Computed values

We ran r2SCAN+rVV10 on AlN, layered hexagonal, buckling suppressed by constraint, cation-site dopants Zn (4.17%) and Ti (4.17%) (σ = 0, single SQS configuration, Al44Zn2Ti2N48) and found that its ECN(Al) is 4.7, its mean bond length at Al sites is 1.946 Å, its ECN(Zn) is 4.7, its mean bond length at Zn sites is 2.061 Å, its ECN(Ti) is 4.8 and its mean bond length at Ti sites is 1.978 Å.
We ran r2SCAN+rVV10 on Al0.67Sc0.33N:B (8.33 cat%), layered hexagonal structure with the layers fixed flat (in-plane lattice fixed to that of wurtzite (0001) at +3% biaxial strain, one Al28Sc16B4N48 special quasirandom structure) and found that its ECN(Al) is 4.0, its mean bond length at Al sites is 1.936 Å, its ECN(Sc) is 4.5, its mean bond length at Sc sites is 2.099 Å, its ECN(B) is 2.5 and its mean bond length at B sites is 1.459 Å.
We ran r2SCAN+rVV10 on rs-Al0.75Sc0.25N with 8.33 cation% Gd (σ = 0, single SQS configuration, Al32Sc12Gd4N48) and found that its ECN(Al) is 5.6, its mean bond length at Al sites is 2.072 Å, its ECN(Sc) is 5.8, its mean bond length at Sc sites is 2.177 Å, its ECN(Gd) is 5.9 and its mean bond length at Gd sites is 2.292 Å.
When hafnium-doped wurtzite AlN (12.5% of the cation sites) with 4.17% compensating cation vacancies (σ = 0, single SQS configuration, Al40Hf6N48) is calculated with r2SCAN+rVV10, the ECN(Al) is 4.0, the mean bond length at Al sites is 1.895 Å, the ECN(Hf) is 4.1, the mean bond length at Hf sites is 2.053 Å, the ECN(N) is 3.7 and the mean bond length at N sites is 1.907 Å.
When Al0.83Sc0.17N:Lu (12.5 cat%), layered hexagonal structure with the layers fixed flat (σ = 0, single SQS configuration, Al34Sc8Lu6N48) is calculated with r2SCAN+rVV10, the ECN(Al) is 4.5, the mean bond length at Al sites is 1.974 Å, the ECN(Lu) is 4.9, the mean bond length at Lu sites is 2.179 Å, the ECN(Sc) is 4.8 and the mean bond length at Sc sites is 2.111 Å.
When wurtzite-structure Al0.67Sc0.33N with 16.7% of its cation sites occupied by B ((0001) film, +1% biaxial strain, one Al24Sc16B8N48 SQS) is calculated with r2SCAN+rVV10, the ECN(Al) is 3.9, the mean bond length at Al sites is 1.899 Å, the ECN(Sc) is 4.2, the mean bond length at Sc sites is 2.104 Å, the ECN(B) is 2.9 and the mean bond length at B sites is 1.504 Å.
We ran r2SCAN+rVV10 on t-phase (P42/nmc) Hf0.5Zr0.5O2 with Al dopants on 6.25% of cation sites and both compensating (1.56%) and uncompensated (1.56%) vacancies on the O sublattice (σ = 0, single SQS configuration, Hf15Zr15Al2O62) and found that its ECN(Al) is 4.0, its mean bond length at Al sites is 1.825 Å, its ECN(Hf) is 6.4, its mean bond length at Hf sites is 2.126 Å, its ECN(Zr) is 6.4 and its mean bond length at Zr sites is 2.149 Å.
When wurtzite-structure Al0.67Sc0.33N with 8.33% of its cation sites occupied by La (σ = 0, single SQS configuration, Al28Sc16La4N48) is calculated with r2SCAN+rVV10, the ECN(Al) is 4.0, the mean bond length at Al sites is 1.918 Å, the ECN(Sc) is 4.0, the mean bond length at Sc sites is 2.095 Å, the ECN(La) is 4.0 and the mean bond length at La sites is 2.339 Å.
We ran r2SCAN+rVV10 on Zn-doped Al0.75Sc0.25N in the planar-constrained layered hexagonal phase (18.8% cation substitution, compensating vacancies at 6.25% of N sites) (σ = 0, single SQS configuration, Al27Sc12Zn9N45) and found that its ECN(Al) is 4.3, its mean bond length at Al sites is 1.953 Å, its ECN(Zn) is 3.8, its mean bond length at Zn sites is 2.044 Å, its ECN(Sc) is 4.7 and its mean bond length at Sc sites is 2.111 Å.
We ran r2SCAN+rVV10 on rock-salt AlN co-doped with 25 at.% Zn and 25 at.% Hf (cation basis) (σ = 0, single SQS configuration, Al24Zn12Hf12N48) and found that its ECN(Al) is 5.6, its mean bond length at Al sites is 2.060 Å, its ECN(Hf) is 5.8, its mean bond length at Hf sites is 2.159 Å, its ECN(Zn) is 5.6 and its mean bond length at Zn sites is 2.185 Å.
When wurtzite Al0.75Sc0.25N with La on 8.33% of the cation sites (stress-free, one quasi-random Al32Sc12La4N48 cell) is calculated with r2SCAN+rVV10, the ECN(Al) is 4.0, the mean bond length at Al sites is 1.913 Å, the ECN(La) is 4.0, the mean bond length at La sites is 2.324 Å, the ECN(Sc) is 4.0 and the mean bond length at Sc sites is 2.093 Å.
We ran r2SCAN+rVV10 on zb-AlN:Mg,Si with Mg on 4.17% and Si on 4.17% of cation sites (σ = 0, single SQS configuration, Al44Mg2Si2N48) and found that its ECN(Al) is 4.0, its mean bond length at Al sites is 1.890 Å, its ECN(Si) is 4.0, its mean bond length at Si sites is 1.774 Å, its ECN(Mg) is 4.0 and its mean bond length at Mg sites is 2.022 Å.
When wurtzite AlN with Mg on 8.33% of the cation sites and Ti on 8.33% of the cation sites ((0001) film at -2% biaxial strain, one quasi-random Al40Mg4Ti4N48 cell) is calculated with r2SCAN+rVV10, the ECN(Al) is 4.0, the mean bond length at Al sites is 1.873 Å, the ECN(Mg) is 4.0, the mean bond length at Mg sites is 2.018 Å, the ECN(Ti) is 4.0 and the mean bond length at Ti sites is 1.907 Å.
When wurtzite-structure Al0.75Sc0.25N with 8.33% of its cation sites occupied by Y ((0001) film, -2% biaxial strain, one Al32Sc12Y4N48 SQS) is calculated with r2SCAN+rVV10, the ECN(Al) is 4.0, the mean bond length at Al sites is 1.895 Å, the ECN(Y) is 4.0, the mean bond length at Y sites is 2.186 Å, the ECN(Sc) is 3.9 and the mean bond length at Sc sites is 2.068 Å.
When zb-Al0.75Sc0.25N:Zn,Si with Zn on 8.33% and Si on 8.33% of cation sites (σ = 0, single SQS configuration, Al28Sc12Si4Zn4N48) is calculated with r2SCAN+rVV10, the ECN(Al) is 3.9, the mean bond length at Al sites is 1.903 Å, the ECN(Sc) is 3.9, the mean bond length at Sc sites is 2.058 Å, the ECN(Zn) is 4.0 and the mean bond length at Zn sites is 2.029 Å.
We ran r2SCAN+rVV10 on ZB AlN containing 2.08% boron (cation basis) (σ = 0, single SQS configuration, Al47BN48) and found that its ECN(Al) is 4.0, its mean bond length at Al sites is 1.889 Å, its ECN(B) is 4.0, its mean bond length at B sites is 1.672 Å, its ECN(N) is 4.0 and its mean bond length at N sites is 1.881 Å.
We ran r2SCAN+rVV10 on wurtzite AlN with Gd on 33.3% of the cation sites ((0001) film at -1% biaxial strain, one quasi-random Al32Gd16N48 cell) and found that its ECN(Al) is 3.9, its mean bond length at Al sites is 1.917 Å, its ECN(Gd) is 4.0, its mean bond length at Gd sites is 2.251 Å, its ECN(N) is 3.3 and its mean bond length at N sites is 1.958 Å.
When monoclinic P21/c ZrO2 with 6.25% cation-site Al doping and 1.56% of O sites vacant for charge compensation (in-plane lattice fixed to the polar phase's (001) plane at -2% biaxial strain, most stable orientation of this phase, one Zr30Al2O63 special quasirandom structure) is calculated with r2SCAN+rVV10, the ECN(Al) is 5.2, the mean bond length at Al sites is 1.918 Å, the ECN(Zr) is 6.5, the mean bond length at Zr sites is 2.118 Å, the ECN(O) is 3.3 and the mean bond length at O sites is 2.104 Å.
We ran r2SCAN+rVV10 on wurtzite-structure Al0.67Sc0.33N with 16.7% of its cation sites occupied by B (σ = 0, single SQS configuration, Al24Sc16B8N48) and found that its ECN(Al) is 4.0, its mean bond length at Al sites is 1.898 Å, its ECN(Sc) is 4.1, its mean bond length at Sc sites is 2.094 Å, its ECN(B) is 3.1 and its mean bond length at B sites is 1.538 Å.
When the zinc-blende phase of Al0.75Sc0.25N in which calcium substitution for 12.5% of the cations is compensated by vacancies on 4.17% of the nitrogen sublattice (σ = 0, single SQS configuration, Al30Sc12Ca6N46) is calculated with r2SCAN+rVV10, the ECN(Al) is 3.8, the mean bond length at Al sites is 1.903 Å, the ECN(Sc) is 3.9, the mean bond length at Sc sites is 2.079 Å, the ECN(Ca) is 3.3 and the mean bond length at Ca sites is 2.273 Å.
We ran r2SCAN+rVV10 on Al0.75Sc0.25N:Y (16.7 cat%), layered hexagonal structure with the layers fixed flat (in-plane lattice fixed to that of wurtzite (0001) at -2% biaxial strain, one Al28Sc12Y8N48 special quasirandom structure) and found that its ECN(Al) is 3.3, its mean bond length at Al sites is 1.840 Å, its ECN(Y) is 4.3, its mean bond length at Y sites is 2.186 Å, its ECN(Sc) is 4.1 and its mean bond length at Sc sites is 2.047 Å.
When the wurtzite polymorph of AlN with P substituting for 8.33 of every 100 anions (Al48P4N44 supercell, cell shape and volume relaxed to zero stress) is calculated with r2SCAN+rVV10, the ECN(Al) is 3.8, the mean bond length at Al sites is 1.909 Å, the ECN(N) is 4.0, the mean bond length at N sites is 1.903 Å, the ECN(P) is 4.2 and the mean bond length at P sites is 2.261 Å.
We ran r2SCAN+rVV10 on P21/c HfO2 with 12.5% Al on the cation sublattice, 3.12% compensating vacancies on the O sublattice and sequential dopant filling of adjacent (010) cation planes (indexed in the polar cell) (Hf28Al4O62 supercell, cell shape and volume relaxed to zero stress) and found that its ECN(Al) is 4.5, its mean bond length at Al sites is 1.847 Å, its ECN(Hf) is 6.5, its mean bond length at Hf sites is 2.114 Å, its ECN(O) is 3.2 and its mean bond length at O sites is 2.075 Å.
We ran r2SCAN+rVV10 on zinc blende AlN with Ga on 16.7% of the cation sites (stress-free, one quasi-random Al40Ga8N48 cell) and found that its ECN(Al) is 4.0, its mean bond length at Al sites is 1.890 Å, its ECN(Ga) is 4.0, its mean bond length at Ga sites is 1.944 Å, its ECN(N) is 4.0 and its mean bond length at N sites is 1.898 Å.